DFT results

Crystal & Symmetry & System & Theory & Result \\
\hline
Cd$_{3}$SbBr$_{3}$ & Pm$\bar{3}$m & -3.6% (111) biaxial strain & PBEsol & electronic density of states near the Fermi level (within about 0.2 eV) 0.171 states/eV per atom; strain-induced change in total energy 14.26 meV/atom; mean in-plane normal stress in the tension-positive convention -2.261 GPa \\
Cr$_{3}$C$_{2}$ & Cmcm & +3% (001) biaxial strain & mTASK & electronic density of states near the Fermi level (within about 0.2 eV) 0.683 states/eV per atom \\
Ni$_{4}$InSn$_{2}$Sb & I4/mmm & - & r2SCAN & electronic density of states near the Fermi level (within about 0.2 eV) 0.635 states/eV per atom \\
Gd$_{3}$Cd$_{7}$ & Cmmm & - & PBEsol & electronic density of states near the Fermi level (within about 0.2 eV) 0.642 states/eV per atom; spin polarisation near the Fermi level -30.00 %; Voigt–Reuss–Hill shear modulus 23.02 GPa; Young's modulus (Voigt–Reuss–Hill average) 61.34 GPa; largest local magnetic moment (spin contribution) 7.117 Bohr magnetons; Poisson's ratio (Voigt–Reuss–Hill average) 0.332 \\